DFT results

Q: What does ωB97M-V//ωB97X-D3(BJ) give for the gas-phase silylation reaction AlH(CH₃)₂ + SiHCl₃ → Al(SiCl₃)(CH₃)₂ + H₂ (remark: not checked against measurements)?
A: The reaction enthalpy ΔH_r (298 K) is 2.5 kJ mol⁻¹, the reaction free energy ΔG at 100 °C and 1 bar is 16.6 kJ mol⁻¹, the reaction free energy ΔG at 200 °C and 1 bar is 21.1 kJ mol⁻¹, the reaction free energy ΔG at 300 °C and 1 bar is 25.5 kJ mol⁻¹ and the reaction free energy ΔG at 400 °C and 1 bar is 29.8 kJ mol⁻¹.

Task: estimate the transition-state theory with Eckart tunneling on ωB97M-V//ωB97X-D3(BJ) result for the gas-phase reaction HF + SiH3OSiOSiH3 → SiHF(OSiH3)2 (second reactant: a molecular model of a twofold Si, which is a silylene; surface modeled: silica) (remark: not checked against measurements).
Answer: log10 P_rxn (per collision, T = 100 °C, high-pressure limit) -12.4, log10 P_rxn (per collision, T = 200 °C, high-pressure limit) -10.7, log10 P_rxn (per collision, T = 300 °C, high-pressure limit) -9.5 and log10 P_rxn (per collision, T = 400 °C, high-pressure limit) -8.7

Q: What does PBE0-D3(BJ)//ωB97X-D3(BJ) give for the dissociative attachment process e + MnI(CO)₂ → I⁻ + Mn(CO)₂ in the gas phase (remark: not checked against measurements)?
A: The minimum energy thermochemically required for the reaction at 0 K is -0.02 eV.

Task: estimate the HSE06 result for a Si dangling bond backed by two O and one Si near the SiO₂/Si(111) interface (a-SiO₂ side of interface 1, d = 1.4 Å) (remark: one site in one model; this method missed its lab check).
Answer: energy level above the valence band of silicon for a vertical change of charge state from 0 to +1 -0.12 eV, ionic relaxation energy in charge state +1 after a vertical transition from charge state 0 0.76 eV and ΔQ = (Σ m_i ΔR_i²)^½ between charge states +1 and 0 3.6 amu^½ Å